| Formula | Symmetry | Case | Theory | Remark | Result |
|---|---|---|---|---|---|
| diamond cubic Si | Fd-3m | Pt on Si's site next to interstitial O, charge 0, Cs symmetry, atom: the defect's O, with 2 Si as neighbours | r²SCAN | - | Si–O–Si valence angle 172 deg |
| amorphous InGaZnO4 | - | In atom (neighbours O at 2.11, 2.15, 2.17, 2.19 and 2.24 Å; nearest metal Zn at 3.13 Å; 2.07 Å from the defect) with the most spin in its sphere at an O vacancy (charge +1; the missing O was bonded to 3 In and 1 Ga; nearest metals In at 2.1 Å, In at 2.3 Å, Ga at 2.3 Å, In at 2.5 Å and Ga at 3.4 Å) | LAK on r2SCAN geometries | a learned potential made the glass; it may ionize in a larger cell; this form is never the stable one in HSE06 | s-like net spin within the atom's PAW radius 0.047 electrons; p-orbital spin population in the atom's PAW sphere 0.022 electrons; d contribution to the atomic spin moment inside the PAW sphere 0.003 electrons |
| Ru(0001)/double-layer graphene coincidence interface containing W | - | one solute in every 0.82 nm², 13:16 surface cells coincident, 13.9° twist, graphene lattice strained by -1% and -1% | RPBE+D4 | the same calculation in r2SCAN missed its lab check; an idealized interface, with no sites tried inside the graphene | free-surface minus interface segregation energy per solute atom (Rice-Wang, negative = embrittling), with the solute on the Ru fracture surface 0.12 eV |
| SrNi2Ge | P63/mmc | - | RPBE | not checked against measurements | ballistic conductance per unit area across the (0001) plane 0.208 ×10¹⁵ S/m²; ballistic conductance per unit area across the (10-10) plane 0.853 ×10¹⁵ S/m²; ballistic conductance per unit area across the (11-20) plane 0.832 ×10¹⁵ S/m²; ballistic conductance per unit area across the (10-11) plane 0.811 ×10¹⁵ S/m²; ballistic conductance per area, mean over all planes 0.679 ×10¹⁵ S/m² |
| Mo(NMe2)4 adsorbed on amorphous SiO2 with 4.1 F per nm² | - | coverage 0.69 per nm², reacted: 1 of its N on 1 Si, its Mo on 2 O, inserted into a surface bond, and in the surface 1 Si-O bond opened | ωB97M-V//r2SCAN+rVV10 | not checked against measurements; one small patch, and a learned potential made the glass; the surface is metastable, as it has a lower form; other products may be lower | reactive adsorption energy relative to the gas-phase molecule (negative = exothermic) -1.07 eV |
| an extra Mg atom in hydrogenated amorphous silicon carbonitride (SiCN:H) with 39% H | - | charge 0, mean over cells | PBEsol on r2SCAN geometries | not checked against measurements; the glass is a bond-switching model; a lower path may be missing | overall barrier to travel 10 Å from the most stable position 2.42 eV |
| Ni3Si (trinickel silicide) | Pm-3m | O substituting for Si in an off-center position | r²SCAN | not checked against measurements | formation energy relative to the most stable O site in the extreme Ni-rich limit, where a native defect has zero formation energy 0.13 eV; formation energy relative to the most stable O site in the extreme Si-rich limit, where a native defect has zero formation energy 1.90 eV; E_f − E_f,min for O sites at mid-range chemical potentials 0.92 eV |
| step in which adsorbed CH3C and adsorbed O react to give adsorbed CH2C and adsorbed OH on Ir(111) | - | - | RPBE//rev-vdW-DF2 | not checked against measurements | ΔE_rxn (species adsorbed separately) 0.56 eV |
| gaseous Ir(OH)3 | - | name: trihydroxoiridium | CCSD(T)//ωB97X-D3(BJ) | not checked against measurements | vertical ionization potential 8.96 eV; adiabatic IE 8.80 eV; vertical first electron affinity 0.33 eV; adiabatic electron affinity 1.34 eV; vertical photodetachment energy of the anion 2.26 eV |
| the gas-phase dissociative ionization e⁻ + TiH(NHMe)3 → TiH(NHMe)2 + NHMe⁺ (rearranged) + 2 e⁻ | - | - | r2SCAN-D4//ωB97X-D3(BJ) | not checked against measurements | thermochemical threshold Eth(0 K) 9.81 eV |
| gaseous SiMe2(vinyl) | - | name: dimethyl(vinyl)silicon | ωB97M-V without VV10//ωB97X-D3(BJ) | not checked against measurements | α_iso (static, electronic) 12.9 Å^3 |
| one Mo atom on a perfect, vacancy-free 1H-MoTe2 ML sheet (freestanding) | - | saddle-point geometry for through-sheet diffusion | r2SCAN+rVV10 | - | vertical distance from the sheet midplane 2.65 Å; electrons lost by Mo according to Bader charge analysis 0.49 e; Hirshfeld magnetic moment of Mo 2.98 μB; spin moment of the whole cell (N↑ − N↓) 4 μB; distance of closest approach between Mo and Te atoms 2.50 Å; smallest Mo···Mo distance 3.02 Å |
| bare (101) surface of anatase TiO2 | - | reaction Hf(NMe2)3* → Hf(NMe2)2* + NMe2* (further dissociation; following Hf(NMe2)4 → Hf(NMe2)3* + NMe2*; the grafted Hf is bonded to three O of the surface), periodic surface cell, 1.16 nm² | RPBE//r2SCAN+rVV10 | not checked against measurements | E_act 2.17 eV; barrier for the reverse reaction 1.79 eV; overall reaction barrier, maximum energy rise from any state to a subsequent state 2.53 eV |
| HF adsorbed on bare Al(111) | - | coverage 0.91 per nm², intact | vdW-DF2 | the same calculation in r2SCAN+rVV10 missed its lab check | Ead (negative values indicate attraction to the surface) -0.16 eV |
| gas-phase ion-pair formation e⁻ + Pt(acac) → Pt⁺ + acac⁻ + e⁻ | - | acac: acetylacetonato | r2SCAN-D4//ωB97X-D3(BJ) | not checked against measurements; includes a large, rough spin-orbit shift | thermochemical threshold Eth(0 K) 9.59 eV |
| the reaction CH2* → CH* + H* on Si-terminated MnP-type RhSi(011) (axes b < a < c) | - | - | harmonic transition-state theory on rev-vdW-DF2 | this method missed its lab check on barriers | log10 of the forward rate coefficient in s⁻¹ at 200 °C 0.3; log10 of the forward rate coefficient in s⁻¹ at 300 °C 2.5; log10 of the forward rate coefficient in s⁻¹ at 400 °C 4.1; log10 kb (s⁻¹ per site, unit coverages) at 300 °C 8.2 |
| e + Os(OH) → Os+ + OH- + e (ion-pair production, gas phase) | - | - | CCSD(T)//ωB97X-D3(BJ) | not checked against measurements; includes a large, rough spin-orbit shift | thermochemical threshold Eth(0 K) 10.07 eV |
| breaking of the germanium–germanium bond in Ge(GeH3)(SiH3)(OH)-GeH3 (a molecular model of SiGe) by the F⁻ ion in water | - | direct reaction in 1 M etchant without forming an adduct, 3 extra explicit solvent waters | ωB97M-V/C-PCM//B3LYP-D4 | this method missed its lab check; ωB97M-V's barriers for Ge and SiGe are far above those from measured etch rates | Gibbs free energy barrier at 25 °C (largest rise from the reactants or any preceding minimum) 123.5 kJ mol⁻¹; log10(k_Eyring/s⁻¹) per bond at 25 °C with 1 mol/L etchant -8.8 |
| gaseous BMe2(NCO) | - | name: (isocyanato)dimethylborane | ωB97M-V//ωB97X-D3(BJ) | the ion is at best metastable | rms radius of the added electron's orbital at the anion equilibrium geometry 1.9 Å |
| bond scission in COOH* yielding CO2* + H* on hexagonal MoSi2(10-11) terminated by Si atoms | - | - | rev-vdW-DF2 | not checked against measurements; the surface itself rearranges | ΔE_rxn (species adsorbed separately) -0.28 eV |
| gas-phase reaction Al(NMe2)3 → AlH(NMe2)2 + MeN=CH2 | - | - | r2SCAN-D4//PBE0-D3(BJ) | not checked against measurements | reaction enthalpy at 298 K 172.1 kJ mol⁻¹ |
| an isolated pair of neutral Sb and Tl atoms | - | lowest electronic state found, spin-unrestricted | scalar-relativistic MP2 | unlike r2SCAN's | difference between the numbers of majority- and minority-spin electrons at 2.2 Å 0.00 |
| orthorhombic nickel monosilicide | Pnma | Si-vacancy-assisted migration of Si-site P, path: the lowest for long-range travel | r²SCAN | a rival form or path lies close; not checked against measurements | ΔVm (> 0 if the migration barrier rises under compression) 5.3 Å^3; strain derivative of the migration barrier for biaxial strain in the (001) plane (tensile positive) -80 meV/%; change in migration barrier per unit tensile strain, uniaxial stress along [100] -56 meV/% |
| Ga(NEt2)3 adsorbed on bare Cu(111) | - | not dissociated, surface concentration 0.67E14 cm-2 | r2SCAN+rVV10 | - | shortest adsorbate–surface Ga–Cu distance 2.49 Å; shortest adsorbate–surface N–Cu distance 2.12 Å; largest Δr(Ga–N) upon adsorption 0.168 Å; largest Δr(C–N) upon adsorption 0.031 Å; largest Δr(C–H) upon adsorption -0.013 Å |